Relaxed structures from a DFT study of a Ga vacancy near the interface of HfO2 on GaAs(110)

They can include metastable forms and reference structures, such as a clean host or a free molecule. Learned potentials proposed many of the starting structures, and made any amorphous part.

A periodic cell (As48Ga47H4Hf39O78, charge +1), relaxed in r2SCAN:
216
Lattice="11.3358 0 0 0 12.0234 0 -0.0142 0.5917 27.5038" pbc="T T T"
Ga 8.237 2.295 0.102
As 6.93 4.417 0.286
Ga 3.288 11.119 0.253
As 1.167 0.381 0.354
Ga 8.699 10.426 0.501
As 2.185 2.712 0.681
Ga 8.497 6.237 0.742
As 1.228 8.203 0.729
As 7.321 8.373 0.667
Ga 2.657 6.404 0.936
Ga 5.809 0.212 2.154
As 9.819 2.202 2.192
As 4.103 2.216 2.292
Ga 0.305 3.821 2.344
Ga 5.624 4.185 2.364
As 4.243 10.322 2.355
Ga 11.3 0.233 2.458
As 10.101 5.998 2.52
Ga 5.666 8.346 2.476
As 4.331 6.24 2.587
As 9.951 10.235 2.567
Ga 11.226 8.159 2.716
As 7.044 0.273 4.313
Ga 8.515 2.235 4.308
As 1.406 0.268 4.445
As 7.028 4.178 4.392
Ga 8.514 6.133 4.417
As 7.108 8.209 4.45
Ga 2.825 10.296 4.395
Ga 2.905 2.212 4.47
As 1.479 4.195 4.456
Ga 8.442 10.277 4.476
Ga 2.839 6.237 4.56
As 1.45 8.251 4.558
As 9.906 2.22 6.343
Ga 5.687 0.2 6.366
Ga 11.322 4.217 6.411
As 9.898 6.215 6.441
As 4.253 10.232 6.394
Ga 11.327 0.221 6.46
As 4.279 2.188 6.473
Ga 5.67 4.199 6.451
As 4.282 6.217 6.517
Ga 5.685 8.229 6.457
Ga 11.316 8.232 6.519
As 9.901 10.243 6.465
As 7.103 0.186 8.361
Ga 8.495 2.21 8.361
As 1.442 4.218 8.376
As 7.077 4.207 8.449
Ga 2.829 10.234 8.423
As 1.395 0.201 8.479
Ga 2.823 2.191 8.462
Ga 2.843 6.225 8.511
Ga 8.49 6.217 8.455
As 1.42 8.216 8.498
As 7.083 8.234 8.464
Ga 8.531 10.216 8.501
As 9.964 2.223 10.331
Ga 5.656 12.212 10.334
Ga 0.048 4.22 10.366
Ga 5.609 4.201 10.439
As 9.919 6.195 10.443
Ga 5.631 8.257 10.448
As 4.221 2.178 10.473
As 4.244 6.232 10.526
Ga 0.038 8.167 10.527
As 4.184 10.237 10.451
As 9.982 10.182 10.505
Ga 0.01 12.226 10.536
Ga 8.477 2.295 12.245
As 7.264 12.2 12.196
As 1.505 4.188 12.33
As 7.015 4.213 12.433
Ga 8.372 6.231 12.353
As 7.008 8.244 12.447
Ga 8.552 10.134 12.493
Ga 2.726 10.222 12.482
Ga 2.894 2.152 12.58
As 1.439 8.131 12.565
As 1.357 12.245 12.624
Ga 2.954 6.161 12.653
Ga 5.662 12.121 13.921
Ga 11.303 4.503 14.147
As 10.002 2.338 14.198
As 9.651 6.247 14.411
Ga 11.159 8.201 14.412
As 4.149 10.243 14.395
Ga 5.678 4.181 14.522
Ga 5.638 8.258 14.506
As 4.332 2.082 14.562
Ga 11.108 12.217 14.591
As 9.767 10.193 14.681
As 4.278 6.201 14.755
H 8.941 2.385 15.279
O 1.141 5.047 15.43
O 6.48 11.697 15.585
H 6.595 8.478 15.72
O 7.008 4.146 15.959
O 0.402 8.023 16.314
O 0.078 0.709 16.476
Hf 4.378 11.932 16.598
Hf 8.322 5.622 16.741
Hf 1.576 6.262 16.806
O 8.665 7.883 17.237
O 9.068 3.829 17.293
Hf 10.245 9.056 17.336
O 3.077 1.194 17.436
Hf 7.248 11.619 17.364
O 5.851 1.195 17.472
O 6.527 6.313 17.461
O 2.741 10.747 17.473
O 8.516 1.321 17.638
Hf 10.376 2.316 17.575
Hf 6.916 2.871 17.61
O 3.254 7.505 17.639
O 2.894 4.928 17.699
O 5.382 10.504 17.755
O 8.997 10.662 17.813
O 5.089 3.795 17.858
O 0.254 5.56 18.048
Hf 4.636 5.949 18.032
Hf 1.298 12.183 18.015
O 1.067 2.479 18.161
Hf 3.206 3.026 18.357
Hf 3.732 9.309 18.471
O 0.086 10.403 18.683
O 8.715 5.936 18.772
Hf 7.434 7.563 18.958
O 10.799 0.931 19.078
O 10.626 7.931 19.078
O 5.28 7.778 19.275
O 7.27 11.781 19.476
Hf 10.561 5.916 19.645
Hf 9.342 11.674 19.61
O 7.147 3.218 19.656
O 10.412 3.48 19.658
O 1.952 0.679 19.918
O 2.186 9.07 19.885
O 7.727 9.276 19.903
O 4.355 2.138 20.013
O 2.251 3.751 20.034
O 4.916 5.234 20.008
O 4.221 10.443 20.209
Hf 0.705 2.395 20.352
Hf 0.181 9.138 20.374
Hf 6.319 10.479 20.663
Hf 8.775 3.405 20.915
O 7.257 6.835 20.869
O 8.941 1.252 20.955
Hf 5.527 3.445 20.968
Hf 3.574 0.475 21.097
O 0.679 6.355 21.067
O 10.142 10.555 21.089
O 9.446 5.28 21.266
Hf 5.254 6.798 21.289
Hf 2.24 5.107 21.598
O 3.281 7.035 21.553
O 5.505 12.145 21.595
O 10.007 7.976 21.743
Hf 3.112 9.144 21.763
O 0.173 1.152 21.946
O 5.274 8.842 21.899
O 0.932 3.567 22.11
O 7.228 4.373 22.114
O 1.132 8.896 22.245
O 4.095 4.25 22.271
O 7.579 10.872 22.339
O 3.021 1.739 22.536
O 3.082 11.047 22.522
Hf 8.228 6.273 22.589
O 5.959 2.353 22.727
Hf 9.681 0.924 22.848
O 9.315 2.981 22.826
Hf 9.205 9.574 22.763
Hf 0.195 7.228 23.1
O 5.828 6.534 23.219
O 1.673 5.763 23.441
O 7.739 8.278 23.383
Hf 6.302 12.317 23.405
Hf 1.213 2.054 23.532
O 10.053 5.959 23.727
O 10.05 11.166 23.818
Hf 5.793 8.632 23.937
Hf 4.236 3.053 23.979
Hf 7.623 3.229 24.015
O 3.518 8.917 24.011
O 7.95 1.165 24.066
O 10.261 8.596 24.2
O 5.6 10.614 24.287
O 4.63 0.963 24.477
O 10.851 1.486 24.513
O 7.763 5.369 24.481
Hf 3.53 11.312 24.513
O 1.786 12.339 24.639
O 2.3 3.267 24.7
O 4.005 5.016 24.873
O 5.926 3.524 25.038
O 0.949 7.375 25.136
Hf 5.806 5.691 25.225
Hf 2.001 5.297 25.363
O 0.959 9.919 25.382
Hf 11.306 11.701 25.394
Hf 9.721 5.224 25.559
O 5.556 7.628 25.602
O 8.823 3.401 25.786
Hf 2.535 8.594 25.768
O 0.206 4.726 25.981
Hf 10.732 8.639 26.112
O 3.4 10.377 26.319
O 2.973 6.713 26.601
O 9.601 6.968 26.604
O 10.026 10.501 26.618
H 6.468 8.836 26.934
H 4.244 0.729 27.104
As 7.056 0.746 27.478

A periodic cell (As48Ga47H4Hf39O78, charge +1), relaxed in r2SCAN:
216
Lattice="11.3358 0 0 0 12.0234 0 -0.0142 0.5917 27.5038" pbc="T T T"
Ga 8.176 2.278 0.084
As 6.881 4.388 0.299
As 1.251 0.182 0.416
As 1.282 4.046 0.439
Ga 2.838 2.055 0.483
Ga 8.691 10.377 0.48
Ga 8.475 6.191 0.621
As 1.347 8.128 0.738
As 7.294 8.35 0.67
Ga 2.598 6.067 0.793
Ga 5.751 0.128 2.154
As 9.791 2.216 2.187
As 4.075 10.275 2.225
Ga 5.648 4.199 2.41
Ga 0.019 0.25 2.466
As 4.293 2.148 2.452
Ga 11.298 4.114 2.463
As 4.296 6.234 2.501
Ga 5.578 8.34 2.459
As 9.938 6.178 2.553
As 9.95 10.276 2.566
Ga 11.293 8.233 2.655
As 7.023 0.175 4.331
Ga 8.481 2.15 4.293
As 1.445 4.184 4.417
As 7.064 4.187 4.416
Ga 2.861 10.251 4.355
As 1.418 0.234 4.482
Ga 2.894 2.183 4.456
Ga 2.838 6.215 4.478
Ga 8.444 6.197 4.483
As 7.036 8.238 4.461
Ga 8.466 10.232 4.497
As 1.444 8.238 4.567
As 9.892 2.201 6.335
Ga 5.663 0.181 6.372
Ga -0.001 4.193 6.387
As 4.226 10.227 6.416
Ga 11.328 0.206 6.479
As 4.262 2.193 6.478
Ga 5.674 4.186 6.453
As 4.261 6.205 6.48
As 9.903 6.207 6.455
Ga 5.652 8.222 6.472
Ga 11.331 8.207 6.529
As 9.917 10.22 6.485
Ga 8.502 2.188 8.363
As 1.437 4.205 8.373
Ga 2.817 10.219 8.447
As 7.1 12.198 8.36
As 1.395 0.199 8.499
Ga 2.833 2.181 8.476
As 7.079 4.194 8.454
Ga 2.855 6.198 8.499
Ga 8.498 6.197 8.462
As 1.424 8.201 8.512
As 7.081 8.216 8.464
Ga 8.528 10.195 8.505
As 9.973 2.21 10.329
Ga 5.663 12.191 10.348
Ga 0.063 4.201 10.372
As 9.925 6.179 10.448
As 4.232 2.163 10.48
Ga 5.624 4.177 10.451
As 4.254 6.217 10.514
Ga 0.045 8.143 10.549
Ga 5.641 8.238 10.455
As 4.192 10.224 10.462
As 9.986 10.177 10.505
Ga 0.025 12.212 10.566
As 7.279 12.19 12.196
Ga 8.509 2.272 12.265
As 1.529 4.173 12.325
As 7.035 4.19 12.43
Ga 8.391 6.206 12.367
As 7.032 8.229 12.44
Ga 8.57 10.12 12.52
Ga 2.737 10.202 12.508
Ga 2.91 2.128 12.594
As 1.45 8.115 12.574
Ga 2.978 6.139 12.658
As 1.365 12.23 12.654
Ga 5.686 12.072 13.948
As 10.029 2.348 14.204
Ga 0.006 4.508 14.155
As 9.673 6.236 14.409
Ga 11.174 8.183 14.437
As 4.174 10.207 14.403
As 4.371 2.058 14.547
Ga 5.716 4.147 14.539
Ga 5.668 8.232 14.511
As 4.33 6.174 14.721
As 9.795 10.193 14.672
Ga 11.115 12.233 14.657
H 8.979 2.422 15.29
O 1.204 5.109 15.387
O 6.505 11.669 15.593
H 6.638 8.462 15.708
O 7.035 4.117 15.947
O 0.402 8.028 16.313
O 0.082 0.715 16.518
Hf 4.378 11.918 16.642
Hf 8.335 5.625 16.752
Hf 1.561 6.259 16.848
O 8.667 7.894 17.211
O 9.064 3.823 17.318
O 6.53 6.297 17.418
Hf 10.25 9.065 17.358
Hf 7.254 11.619 17.391
O 3.081 1.192 17.456
O 5.854 1.192 17.462
O 2.746 10.748 17.486
Hf 6.927 2.866 17.622
O 3.235 7.486 17.617
O 8.524 1.32 17.666
Hf 10.389 2.337 17.677
O 2.887 4.918 17.708
O 5.088 3.776 17.835
O 5.383 10.509 17.779
O 9.002 10.67 17.816
O 0.201 5.516 18.016
Hf 4.643 5.937 18.021
Hf 1.297 12.183 18.072
O 1.081 2.456 18.21
Hf 3.206 3.015 18.391
Hf 3.709 9.286 18.498
O 8.711 5.96 18.75
O 0.092 10.405 18.679
Hf 7.414 7.584 18.934
O 10.803 0.922 19.141
O 10.635 7.932 19.058
O 5.279 7.762 19.215
O 7.254 11.804 19.486
Hf 10.548 5.922 19.644
Hf 9.32 11.686 19.64
O 7.165 3.212 19.656
O 10.425 3.457 19.683
O 2.165 9.056 19.87
O 7.705 9.296 19.868
O 1.93 0.671 19.994
O 4.333 2.136 20.037
O 4.953 5.222 19.963
O 2.245 3.75 20.052
O 4.202 10.388 20.231
Hf 0.179 9.139 20.387
Hf 0.724 2.401 20.465
Hf 6.284 10.486 20.66
O 7.254 6.831 20.82
Hf 8.779 3.399 20.945
O 8.945 1.254 20.99
Hf 5.532 3.438 20.959
O 0.668 6.389 21.032
O 10.158 10.591 21.098
O 9.415 5.288 21.226
Hf 3.497 0.552 21.251
Hf 5.267 6.775 21.274
O 3.294 7.043 21.39
Hf 2.263 5.169 21.553
O 5.442 12.13 21.605
O 10.043 8.034 21.701
O 5.316 8.813 21.843
Hf 3.138 9.14 21.77
O 0.174 1.28 22.122
O 0.91 3.683 22.13
O 7.227 4.353 22.113
O 4.117 4.29 22.226
O 1.146 8.91 22.244
O 7.578 10.893 22.317
O 2.937 1.833 22.616
Hf 8.187 6.282 22.58
O 3.074 11.037 22.61
O 5.96 2.335 22.705
Hf 9.199 9.574 22.755
Hf 9.67 0.896 22.892
O 9.332 2.999 22.865
Hf 0.202 7.251 23.087
O 5.885 6.497 23.185
O 7.729 8.281 23.316
O 1.78 5.896 23.372
Hf 6.281 12.293 23.4
O 9.999 6.042 23.614
Hf 0.939 2.428 23.793
O 3.564 8.601 23.85
O 10.051 11.141 23.82
Hf 5.763 8.648 23.911
Hf 4.235 3.067 23.959
Hf 7.597 3.203 24.004
O 7.924 1.155 24.072
O 10.238 8.592 24.207
O 5.535 10.613 24.22
O 4.68 1.028 24.544
O 7.824 5.337 24.485
Hf 3.433 11.507 24.585
O 10.699 1.451 24.651
O 1.7 12.504 24.728
O 2.443 3.243 24.845
O 4.014 5.078 24.776
O 0.189 4.225 24.912
O 5.927 3.558 25.022
Hf 5.828 5.703 25.197
O 0.862 7.253 25.183
Hf 2.047 5.299 25.281
O 0.957 9.87 25.311
Hf 9.823 5.101 25.384
Hf 11.302 11.66 25.415
O 5.726 7.635 25.579
Hf 2.605 8.61 25.642
O 8.811 3.392 25.806
Hf 10.762 8.563 26.1
O 3.514 10.276 26.095
O 3.102 6.794 26.442
O 9.715 6.793 26.584
O 10.023 10.429 26.631
H 3.862 2.645 26.825
H 6.423 8.912 26.947
As 7.021 0.705 27.496

A periodic cell (As48Ga47H4Hf39O78, charge +1), relaxed in r2SCAN:
216
Lattice="11.3358 0 0 0 12.0234 0 -0.0142 0.5917 27.5038" pbc="T T T"
Ga 8.187 2.266 0.074
As 1.1 0.317 0.312
As 6.908 4.376 0.28
As 1.18 4.371 0.47
Ga 8.68 10.335 0.475
H 2.24 11.376 0.542
Ga 8.504 6.181 0.617
As 7.285 8.306 0.682
Ga 2.382 2.321 0.782
Ga 2.683 6.258 0.86
As 1.966 8.612 0.985
Ga 5.685 12.038 1.995
As 9.752 2.192 2.195
As 4.261 2.066 2.301
As 3.949 9.877 2.264
Ga 5.703 4.105 2.397
Ga 11.268 0.255 2.479
Ga 11.194 4.134 2.535
As 9.994 6.258 2.521
Ga 5.641 8.126 2.541
As 9.977 10.215 2.527
As 4.336 6.071 2.574
Ga 0.137 8.266 2.614
As 6.945 12.094 4.237
Ga 8.421 2.083 4.276
As 1.406 0.144 4.439
Ga 2.862 2.106 4.42
As 1.421 4.108 4.418
As 7.085 4.127 4.412
Ga 2.797 10.118 4.444
Ga 2.834 6.128 4.53
Ga 8.478 6.171 4.474
As 7.063 8.174 4.511
Ga 8.47 10.181 4.463
As 1.409 8.123 4.648
As 9.859 2.107 6.315
Ga 5.65 12.145 6.341
As 4.26 2.139 6.425
Ga 5.672 4.147 6.441
Ga 11.304 4.109 6.402
As 4.22 10.165 6.433
Ga 11.32 0.145 6.466
As 4.255 6.143 6.513
As 9.883 6.122 6.47
Ga 5.642 8.167 6.503
As 9.893 10.167 6.473
Ga 11.271 8.14 6.578
As 7.073 12.149 8.342
Ga 2.82 2.135 8.445
Ga 8.477 2.14 8.355
As 1.416 4.146 8.377
As 7.056 4.136 8.455
Ga 8.466 6.143 8.474
Ga 2.824 6.155 8.513
As 1.404 8.149 8.526
As 7.068 8.169 8.487
Ga 2.795 10.176 8.455
Ga 8.507 10.16 8.501
As 1.381 12.174 8.487
As 9.945 2.175 10.328
Ga 5.638 12.163 10.331
Ga 5.596 4.149 10.449
Ga 0.034 4.168 10.377
As 4.208 2.129 10.466
As 9.906 6.146 10.453
As 4.231 6.181 10.528
Ga 5.617 8.21 10.469
As 9.969 10.139 10.505
As 4.169 10.191 10.47
Ga -0.004 12.186 10.55
Ga 0.023 8.12 10.55
Ga 8.468 2.257 12.25
As 7.247 12.167 12.192
As 1.497 4.152 12.339
As 7.006 4.176 12.439
Ga 8.361 6.196 12.363
As 7.003 8.214 12.463
Ga 8.545 10.111 12.499
Ga 2.717 10.196 12.509
Ga 2.886 2.115 12.582
As 1.436 8.102 12.576
As 1.344 12.218 12.641
Ga 2.945 6.126 12.659
Ga 5.654 12.092 13.93
As 9.987 2.326 14.202
Ga 11.3 4.484 14.16
As 9.657 6.239 14.404
Ga 11.161 8.193 14.421
As 4.139 10.222 14.423
Ga 5.682 4.156 14.535
Ga 5.629 8.239 14.518
As 4.327 2.057 14.563
Ga 11.11 12.227 14.637
As 9.774 10.193 14.682
As 4.278 6.176 14.757
H 8.931 2.384 15.284
O 1.133 5.036 15.444
O 6.487 11.682 15.587
H 6.585 8.463 15.732
O 7.028 4.139 15.956
O 0.41 8.023 16.309
O 0.098 0.743 16.518
Hf 4.384 11.945 16.624
Hf 8.34 5.631 16.734
Hf 1.587 6.264 16.809
O 8.681 7.925 17.213
O 9.087 3.841 17.307
Hf 10.264 9.091 17.328
O 6.548 6.321 17.437
Hf 7.256 11.632 17.367
O 3.108 1.212 17.488
O 5.88 1.216 17.452
O 2.754 10.775 17.488
Hf 10.416 2.355 17.644
Hf 6.944 2.886 17.618
O 3.255 7.515 17.631
O 8.557 1.331 17.69
O 2.914 4.937 17.7
O 5.4 10.536 17.794
O 9.005 10.685 17.822
O 5.114 3.797 17.87
Hf 4.655 5.97 18.012
O 0.28 5.572 18.069
Hf 1.316 12.22 18.069
O 1.103 2.493 18.211
Hf 3.222 3.047 18.39
Hf 3.72 9.319 18.485
O 8.745 5.981 18.74
O 0.109 10.447 18.666
Hf 7.447 7.609 18.922
O 10.83 0.97 19.142
O 10.648 7.976 19.063
O 5.302 7.796 19.226
O 7.264 11.842 19.476
Hf 10.571 5.97 19.644
Hf 9.33 11.741 19.599
O 7.183 3.245 19.66
O 10.453 3.508 19.695
O 2.176 9.082 19.873
O 7.71 9.317 19.892
O 1.941 0.71 20.006
O 4.944 5.257 19.981
O 4.342 2.17 20.063
O 2.261 3.79 20.058
O 4.197 10.436 20.227
Hf 0.192 9.196 20.366
Hf 0.74 2.444 20.46
Hf 6.284 10.529 20.625
O 7.282 6.849 20.815
Hf 8.801 3.442 20.931
Hf 5.553 3.48 20.949
O 8.968 1.302 20.982
O 0.681 6.404 21.079
O 10.16 10.64 21.072
Hf 3.512 0.58 21.248
O 9.438 5.328 21.238
Hf 5.292 6.833 21.25
O 3.312 7.074 21.413
Hf 2.302 5.192 21.565
O 5.454 12.162 21.606
O 10.06 8.068 21.695
O 5.321 8.86 21.839
Hf 3.146 9.173 21.762
O 0.216 1.316 22.13
O 7.247 4.385 22.116
O 0.984 3.697 22.173
O 4.127 4.297 22.247
O 1.149 8.955 22.251
O 7.591 10.934 22.294
Hf 8.212 6.312 22.575
O 3.087 11.063 22.602
O 2.971 1.831 22.675
O 5.988 2.365 22.707
Hf 9.188 9.626 22.698
Hf 9.708 0.947 22.865
O 9.36 3.039 22.858
Hf 0.233 7.268 23.056
O 5.907 6.531 23.173
O 7.741 8.321 23.297
O 1.812 5.936 23.401
Hf 6.32 12.328 23.386
O 10.039 6.073 23.63
Hf 1.017 2.43 23.819
O 10.072 11.166 23.79
O 3.578 8.644 23.858
Hf 5.78 8.68 23.896
Hf 4.272 3.091 23.961
Hf 7.624 3.231 23.992
O 7.965 1.186 24.059
O 10.208 8.623 24.189
O 5.563 10.648 24.198
O 7.857 5.361 24.485
O 4.733 1.068 24.576
O 10.736 1.483 24.642
Hf 3.486 11.551 24.556
O 1.708 12.473 24.729
O 4.041 5.108 24.794
O 0.257 4.236 24.934
O 2.521 3.214 24.973
O 5.954 3.584 25.029
Hf 5.865 5.737 25.181
O 0.883 7.307 25.226
Hf 2.085 5.327 25.298
Hf 9.867 5.102 25.383
O 0.957 9.867 25.414
Hf 11.286 11.684 25.39
O 5.733 7.664 25.568
Hf 2.647 8.656 25.653
O 8.847 3.399 25.795
Hf 10.73 8.581 26.006
O 3.561 10.338 26.068
O 3.104 6.842 26.471
O 9.747 6.803 26.57
O 10.021 10.43 26.614
H 6.368 8.88 26.992
As 7.037 0.655 27.4

A periodic cell (As48Ga47H4Hf39O78, charge +1), relaxed in r2SCAN:
216
Lattice="11.3358 0 0 0 12.0234 0 -0.0142 0.5917 27.5038" pbc="T T T"
Ga 8.191 2.272 0.094
As 1.105 0.259 0.318
As 6.899 4.376 0.283
As 1.218 4.209 0.468
Ga 8.709 10.353 0.461
Ga 8.494 6.177 0.607
As 7.315 8.324 0.658
Ga 2.474 2.2 0.838
Ga 2.583 6.185 0.815
As 1.487 8.319 0.759
Ga 5.762 12.052 2.095
As 9.744 2.208 2.24
As 4.13 10.138 2.287
As 4.34 2.102 2.357
Ga 5.665 4.208 2.394
Ga 11.255 0.27 2.488
Ga 11.215 4.127 2.527
As 4.299 6.194 2.513
Ga 5.639 8.255 2.495
As 9.926 6.2 2.555
Ga 11.324 8.221 2.612
As 9.95 10.239 2.55
As 7.008 0.142 4.318
Ga 8.43 2.153 4.315
As 1.415 0.195 4.437
Ga 2.88 2.155 4.419
As 1.44 4.158 4.414
As 7.044 4.167 4.426
Ga 2.842 10.204 4.375
Ga 2.837 6.193 4.489
Ga 8.441 6.18 4.493
As 7.06 8.207 4.503
Ga 8.463 10.216 4.481
As 1.433 8.199 4.563
As 9.883 2.168 6.337
Ga 5.651 0.163 6.358
As 4.254 2.174 6.443
Ga 5.652 4.186 6.447
Ga 11.325 4.163 6.395
As 4.219 10.205 6.429
Ga 11.325 0.188 6.455
As 4.246 6.189 6.495
As 9.902 6.176 6.461
Ga 5.635 8.208 6.483
Ga 11.31 8.188 6.522
As 9.912 10.202 6.475
Ga 2.819 2.17 8.449
Ga 8.487 2.181 8.357
As 1.424 4.189 8.378
As 7.065 4.18 8.45
Ga 2.795 10.212 8.447
As 7.086 12.187 8.355
As 1.382 0.187 8.488
Ga 2.83 6.195 8.5
Ga 8.482 6.185 8.458
As 1.408 8.189 8.505
As 7.074 8.206 8.473
Ga 8.517 10.192 8.493
As 9.951 2.204 10.334
Ga 5.649 12.192 10.336
Ga 0.041 4.197 10.37
Ga 5.609 4.179 10.442
As 9.91 6.177 10.448
As 4.218 2.161 10.463
As 4.24 6.213 10.514
Ga 0.025 8.147 10.536
Ga 5.625 8.237 10.456
As 4.178 10.222 10.462
As 9.973 10.171 10.503
Ga 0.004 12.214 10.55
As 7.256 12.189 12.197
Ga 8.481 2.277 12.26
As 1.51 4.174 12.323
As 7.015 4.196 12.432
Ga 8.371 6.214 12.362
As 7.011 8.236 12.453
Ga 8.556 10.128 12.509
Ga 2.718 10.213 12.498
Ga 2.9 2.135 12.578
Ga 2.958 6.144 12.647
As 1.439 8.121 12.563
As 1.352 12.239 12.643
Ga 5.664 12.101 13.941
As 10.007 2.344 14.201
Ga 11.322 4.5 14.152
As 9.665 6.243 14.402
Ga 11.168 8.194 14.425
As 4.147 10.228 14.404
Ga 5.696 4.159 14.535
Ga 5.636 8.248 14.514
As 4.338 2.071 14.557
Ga 11.114 12.237 14.645
As 4.297 6.183 14.732
As 9.786 10.2 14.675
H 8.964 2.413 15.294
O 1.169 5.079 15.409
O 6.486 11.677 15.592
H 6.588 8.479 15.727
O 7.033 4.128 15.947
O 0.408 8.026 16.307
O 0.093 0.728 16.516
Hf 4.384 11.926 16.635
Hf 8.342 5.624 16.741
Hf 1.578 6.261 16.829
O 8.677 7.901 17.209
O 9.079 3.828 17.311
Hf 10.259 9.07 17.345
O 6.542 6.304 17.423
Hf 7.26 11.626 17.379
O 3.097 1.195 17.473
O 5.869 1.201 17.462
O 2.752 10.755 17.488
Hf 6.939 2.873 17.616
O 3.25 7.496 17.624
O 8.541 1.323 17.667
Hf 10.405 2.339 17.663
O 2.904 4.923 17.702
O 5.104 3.782 17.849
O 5.394 10.518 17.784
O 9.007 10.672 17.813
O 0.244 5.537 18.039
Hf 4.654 5.947 18.017
Hf 1.309 12.196 18.071
O 1.095 2.465 18.212
Hf 3.218 3.026 18.388
Hf 3.721 9.297 18.492
O 8.732 5.962 18.743
O 0.098 10.418 18.677
Hf 7.436 7.587 18.929
O 10.819 0.933 19.139
O 10.643 7.943 19.062
O 5.297 7.769 19.221
O 7.269 11.81 19.481
Hf 10.565 5.935 19.644
Hf 9.337 11.69 19.621
O 7.18 3.219 19.654
O 10.445 3.47 19.688
O 2.177 9.064 19.869
O 7.718 9.297 19.874
O 1.943 0.68 20.001
O 4.343 2.142 20.049
O 4.96 5.229 19.969
O 2.258 3.762 20.053
O 4.21 10.402 20.231
Hf 0.192 9.152 20.38
Hf 0.74 2.412 20.465
Hf 6.297 10.495 20.648
O 7.277 6.831 20.82
Hf 8.794 3.406 20.936
O 8.966 1.264 20.982
Hf 5.549 3.447 20.952
O 0.679 6.383 21.055
O 10.163 10.592 21.088
Hf 3.514 0.553 21.249
O 9.431 5.292 21.229
Hf 5.288 6.792 21.262
O 3.312 7.048 21.398
Hf 2.286 5.171 21.558
O 5.458 12.135 21.607
O 10.058 8.029 21.707
O 5.33 8.824 21.841
Hf 3.151 9.145 21.764
O 0.208 1.285 22.124
O 7.243 4.355 22.117
O 0.966 3.672 22.16
O 4.129 4.28 22.23
O 1.157 8.915 22.243
O 7.589 10.889 22.314
O 2.965 1.825 22.644
Hf 8.209 6.279 22.578
O 3.092 11.038 22.607
O 5.982 2.336 22.708
Hf 9.206 9.569 22.741
Hf 9.7 0.916 22.873
O 9.349 3.007 22.861
Hf 0.226 7.251 23.087
O 5.905 6.499 23.179
O 7.745 8.278 23.318
O 1.809 5.898 23.388
Hf 6.309 12.295 23.397
O 10.031 6.033 23.62
Hf 1.008 2.402 23.815
O 3.584 8.609 23.847
O 10.074 11.138 23.785
Hf 5.782 8.649 23.903
Hf 4.265 3.062 23.951
Hf 7.62 3.202 24.005
O 7.954 1.155 24.067
O 10.245 8.593 24.22
O 5.557 10.614 24.216
O 7.849 5.333 24.489
O 4.71 1.027 24.564
O 10.738 1.443 24.633
Hf 3.471 11.497 24.579
O 1.727 12.483 24.715
O 4.039 5.073 24.77
O 0.246 4.207 24.93
O 2.515 3.187 24.958
O 5.946 3.548 25.033
Hf 5.855 5.706 25.186
O 0.886 7.247 25.203
Hf 2.085 5.291 25.289
O 0.992 9.849 25.269
Hf 11.317 11.616 25.349
Hf 9.865 5.086 25.384
O 5.728 7.633 25.572
Hf 2.644 8.605 25.644
O 8.846 3.385 25.808
Hf 10.802 8.549 26.094
O 3.548 10.276 26.094
O 3.117 6.785 26.453
O 9.762 6.778 26.587
O 10.065 10.429 26.612
H 6.402 8.898 26.966
H 0.07 1.865 27.295
As 7.053 0.681 27.458
